Computed values

formula; space group; functional; result
GaTa2V3; R-3m, #166; r²SCAN; "Ga 4p orbital occupancy per atom 2.6; mean energy of the filled gallium 4p states measured from the Fermi level -3.12 eV"
Au3Sb2Zn; I4/mmm, #139; r²SCAN; "Au 5d orbital occupancy per atom 9.7; mean energy of the filled gold 5d states measured from the Fermi level -4.76 eV; Zn 3d orbital occupancy per atom 10; mean energy of the filled zinc 3d states measured from the Fermi level -7.38 eV; Sb 5s orbital occupancy per atom 1.8; mean energy of the filled antimony 5s states measured from the Fermi level -9.38 eV"
GeRhZr2; Pmc21, #26; r²SCAN; "Zr 4d orbital occupancy per atom 2.9; mean energy of the filled zirconium 4d states measured from the Fermi level -2.44 eV; Rh 4d orbital occupancy per atom 8.3; mean energy of the filled rhodium 4d states measured from the Fermi level -3.20 eV; Ge 4s orbital occupancy per atom 1.3; mean energy of the filled germanium 4s states measured from the Fermi level -9.35 eV"
monoclinic H2O4PRb; P21/c, #14; r²SCAN; "Rb 4p orbital occupancy per atom 6.0; barycentre of the filled part of the Rb 4p band referenced to the valence band edge E_v -8.11 eV; H 1s orbital occupancy per atom 0.4; barycentre of the filled part of the H 1s band referenced to the valence band edge E_v -7.50 eV; P 3p orbital occupancy per atom 1.1; barycentre of the filled part of the P 3p band referenced to the valence band edge E_v -4.89 eV"
Bi2ClIO2; P4mm, #99; r2SCAN+rVV10; "Bi 6s orbital occupancy per atom 1.8; barycentre of the filled part of the Bi 6s band referenced to the valence band edge E_v -9.14 eV; Bi 6p orbital occupancy per atom 1.4; barycentre of the filled part of the Bi 6p band referenced to the valence band edge E_v -4.08 eV; O 2p orbital occupancy per atom 5.0; barycentre of the filled part of the O 2p band referenced to the valence band edge E_v -3.46 eV"
As3O14Sr5; P63/m, #176; r²SCAN; "As 4s orbital occupancy per atom 0.5; mean energy of the filled arsenic 4s states measured from the Fermi level -9.05 eV; As 4p orbital occupancy per atom 1.2; mean energy of the filled arsenic 4p states measured from the Fermi level -5.62 eV; O 2p orbital occupancy per atom 5.0; mean energy of the filled oxygen 2p states measured from the Fermi level -3.48 eV"
CaIr4La8; C2/m, #12; r²SCAN; "La 5d orbital occupancy per atom 2.1; mean energy of the filled lanthanum 5d states measured from the Fermi level -2.16 eV; La 4f orbital occupancy per atom 0.2; mean energy of the filled lanthanum 4f states measured from the Fermi level -2.41 eV; Ir 5d orbital occupancy per atom 8.0; mean energy of the filled iridium 5d states measured from the Fermi level -2.89 eV"
Co5Mo; P-62m, #189; r²SCAN; "Mo 4d orbital occupancy per atom 5.4; mean energy of the filled molybdenum 4d states measured from the Fermi level -3.25 eV; Co 3d orbital occupancy per atom 7.8; mean energy of the filled cobalt 3d states measured from the Fermi level -2.46 eV"
Ag2Mg3Zn4; C2/m, #12; r²SCAN; "Ag 4d orbital occupancy per atom 9.9; mean energy of the filled silver 4d states measured from the Fermi level -5.72 eV; Zn 3d orbital occupancy per atom 10; mean energy of the filled zinc 3d states measured from the Fermi level -7.87 eV"
Al4LaMn; Pmma, #51; r²SCAN; "Al 3p orbital occupancy per atom 2.1; mean energy of the filled aluminum 3p states measured from the Fermi level -3.23 eV"
Au2InPd6; C2/m, #12; r²SCAN; "In 5p orbital occupancy per atom 2.0; mean energy of the filled indium 5p states measured from the Fermi level -3.92 eV"
Dy6FeSb2; P-62m; r2SCAN+rVV10; "Sb 5p orbital occupancy per atom 3.8; mean energy of the filled antimony 5p states measured from the Fermi level -3.10 eV"
SnTi6Zn; P-6m2, #187; r²SCAN; "Ti 3d orbital occupancy per atom 3.0; mean energy of the filled titanium 3d states measured from the Fermi level -1.19 eV; Zn 3d orbital occupancy per atom 9.9; mean energy of the filled zinc 3d states measured from the Fermi level -6.88 eV; Sn 5s orbital occupancy per atom 1.3; mean energy of the filled tin 5s states measured from the Fermi level -8.41 eV"
Ag2Cl4Co; I-42m, #121; r2SCAN+U+rVV10; "Ag 4d orbital occupancy per atom 9.9; barycentre of the filled part of the Ag 4d band referenced to the valence band edge E_v -1.83 eV; Co 3d orbital occupancy per atom 7.2; barycentre of the filled part of the Co 3d band referenced to the valence band edge E_v -3.80 eV; Cl 3p orbital occupancy per atom 5.6; barycentre of the filled part of the Cl 3p band referenced to the valence band edge E_v -3.00 eV"
C12H13CuN3O6; P-1, #2; r2SCAN+rVV10; "C 2p orbital occupancy per atom 2.7; barycentre of the filled part of the C 2p band referenced to the valence band edge E_v -5.43 eV; O 2p orbital occupancy per atom 4.7; barycentre of the filled part of the O 2p band referenced to the valence band edge E_v -4.45 eV"
Am2CCl2N2; C2/m, #12; r²SCAN; "Am 6d orbital occupancy per atom 1.0; barycentre of the filled part of the Am 6d band referenced to the valence band edge E_v -6.19 eV; Am 5f orbital occupancy per atom 6.9; barycentre of the filled part of the Am 5f band referenced to the valence band edge E_v -0.46 eV; C 2p orbital occupancy per atom 1.9; barycentre of the filled part of the C 2p band referenced to the valence band edge E_v -7.87 eV"
LaBi3Cr4O12; Pm; r2SCAN+U; "Bi 6p orbital occupancy per atom 1.3; barycentre of the filled part of the Bi 6p band referenced to the valence band edge E_v -4.54 eV; Cr 3d orbital occupancy per atom 4.1; barycentre of the filled part of the Cr 3d band referenced to the valence band edge E_v -2.50 eV; O 2p orbital occupancy per atom 5.0; barycentre of the filled part of the O 2p band referenced to the valence band edge E_v -3.45 eV"
delafossite CuO2Rh; R-3m, #166; r²SCAN; "Cu 3d orbital occupancy per atom 9.6; barycentre of the filled part of the Cu 3d band referenced to the valence band edge E_v -1.86 eV; Rh 4d orbital occupancy per atom 7.3; barycentre of the filled part of the Rh 4d band referenced to the valence band edge E_v -2.49 eV; O 2p orbital occupancy per atom 4.9; barycentre of the filled part of the O 2p band referenced to the valence band edge E_v -5.43 eV"
Pd2Y8Zn; C2/m, #12; r²SCAN; "Y 4d orbital occupancy per atom 2.1; mean energy of the filled yttrium 4d states measured from the Fermi level -1.26 eV; Pd 4d orbital occupancy per atom 9.2; mean energy of the filled palladium 4d states measured from the Fermi level -3.41 eV; Zn 3d orbital occupancy per atom 9.9; mean energy of the filled zinc 3d states measured from the Fermi level -7.07 eV"
pyrochlore O7V2Y2; -; r2SCAN+U; "Y 4d orbital occupancy per atom 1.1; barycentre of the filled part of the Y 4d band referenced to the valence band edge E_v -4.20 eV; V 3d orbital occupancy per atom 2.9; barycentre of the filled part of the V 3d band referenced to the valence band edge E_v -3.44 eV; O 2p orbital occupancy per atom 4.9; barycentre of the filled part of the O 2p band referenced to the valence band edge E_v -3.55 eV"
LuO9Ta3; Pnma, #62; r²SCAN; "O 2p orbital occupancy per atom 4.9; barycentre of the filled part of the O 2p band referenced to the valence band edge E_v -2.89 eV"
BFeNi; Pnma, #62; r²SCAN; "Fe 3d orbital occupancy per atom 6.6; mean energy of the filled iron 3d states measured from the Fermi level -3.27 eV; Ni 3d orbital occupancy per atom 8.7; mean energy of the filled nickel 3d states measured from the Fermi level -3.01 eV; B 2p orbital occupancy per atom 2.9; mean energy of the filled boron 2p states measured from the Fermi level -4.70 eV"
C34H30N4S2; P-1, #2; r2SCAN+rVV10; "C 2p orbital occupancy per atom 2.7; barycentre of the filled part of the C 2p band referenced to the valence band edge E_v -5.29 eV; H 1s orbital occupancy per atom 0.7; barycentre of the filled part of the H 1s band referenced to the valence band edge E_v -5.30 eV; N 2p orbital occupancy per atom 3.5; barycentre of the filled part of the N 2p band referenced to the valence band edge E_v -4.38 eV"
C3S3Sc4Ti2; C2/c, #15; r²SCAN; "Sc 3d orbital occupancy per atom 1.8; Ti 3d orbital occupancy per atom 2.7; mean energy of the filled titanium 3d states measured from the Fermi level -2.99 eV; C 2p orbital occupancy per atom 3.5; mean energy of the filled carbon 2p states measured from the Fermi level -2.73 eV; S 3p orbital occupancy per atom 4.8"
HfZr4O; C2/c; r²SCAN; "Hf 5d orbital occupancy per atom 3.0; mean energy of the filled hafnium 5d states measured from the Fermi level -1.47 eV; Zr 4d orbital occupancy per atom 3.0; mean energy of the filled zirconium 4d states measured from the Fermi level -1.60 eV; O 2p orbital occupancy per atom 4.8; mean energy of the filled oxygen 2p states measured from the Fermi level -7.09 eV"
CuFeLaO6Zn; Pc, #7; r2SCAN+U; "Zn 3d orbital occupancy per atom 9.9; barycentre of the filled part of the Zn 3d band referenced to the valence band edge E_v -4.76 eV; Fe 3d orbital occupancy per atom 5.6; barycentre of the filled part of the Fe 3d band referenced to the valence band edge E_v -5.49 eV; O 2p orbital occupancy per atom 4.9; barycentre of the filled part of the O 2p band referenced to the valence band edge E_v -2.62 eV"
Tl3La2AcTe6; C2/m; r2SCAN+rVV10; "Tl 6s orbital occupancy per atom 1.9; barycentre of the filled part of the Tl 6s band referenced to the valence band edge E_v -4.84 eV; Tl 6p orbital occupancy per atom 1.0; La 5d orbital occupancy per atom 1.8; La 4f orbital occupancy per atom 0.2; barycentre of the filled part of the La 4f band referenced to the valence band edge E_v -1.44 eV"
Cu2InY; P63/mmc, #194; r²SCAN; "In 5p orbital occupancy per atom 2.6; mean energy of the filled indium 5p states measured from the Fermi level -2.51 eV"
Ge4P3; R-3m, #166; r2SCAN+rVV10; "Ge 4s orbital occupancy per atom 1.6; mean energy of the filled germanium 4s states measured from the Fermi level -7.87 eV; Ge 4p orbital occupancy per atom 2.3; mean energy of the filled germanium 4p states measured from the Fermi level -4.65 eV; P 3p orbital occupancy per atom 3.5; mean energy of the filled phosphorus 3p states measured from the Fermi level -4.08 eV"
AgLa5Sn3; P63/mcm, #193; r²SCAN; "La 5d orbital occupancy per atom 2.1; mean energy of the filled lanthanum 5d states measured from the Fermi level -1.54 eV; La 4f orbital occupancy per atom 0.1; mean energy of the filled lanthanum 4f states measured from the Fermi level -1.11 eV; Ag 4d orbital occupancy per atom 9.8; mean energy of the filled silver 4d states measured from the Fermi level -5.07 eV"
IrN2RhSr2; Pmmm, #47; r²SCAN; "Rh 4d orbital occupancy per atom 8.0; mean energy of the filled rhodium 4d states measured from the Fermi level -2.35 eV; Ir 5d orbital occupancy per atom 7.7; mean energy of the filled iridium 5d states measured from the Fermi level -2.47 eV; N 2p orbital occupancy per atom 4.2; mean energy of the filled nitrogen 2p states measured from the Fermi level -4.47 eV"
Au2Mg5Y; Immm, #71; r²SCAN; "Y 4d orbital occupancy per atom 2.3; mean energy of the filled yttrium 4d states measured from the Fermi level -1.85 eV; Au 5d orbital occupancy per atom 9.8; mean energy of the filled gold 5d states measured from the Fermi level -5.22 eV"